Simulation summary

Within HSE06, V_O–F complex near the a-HfO2/a-SiO2 interface, model 2 (1.0 Å into the amorphous HfO2 from interface 1) (remark: one site in one model; not checked against measurements) is found to have a binding energy (positive if bound) relative to interstitial F 6.0 Å into the amorphous HfO2, Fermi level at the CBM of amorphous HfO2 of -1.26 eV.